Calculated properties

r2SCAN+rVV10 predicts that the reaction [C5H14NSi]* + AlEt3 → Et* + [C5H14NSi]AlEt2* (AlEt3 = triethylaluminium) at a full inhibitor layer of (dimethylamino)trimethylsilane (bound by SiMe3(NMe2) → SiC5H14N* + ½ H2; 2.0 per nm²) on bare W(110) (1.48 nm² cell) has an Al–N distance between the reacting atoms in the transition state of 2.01 angstrom, an Al–C distance between the reacting atoms in the transition state of 2.48 angstrom and a C–W distance between the reacting atoms in the transition state of 3.28 angstrom.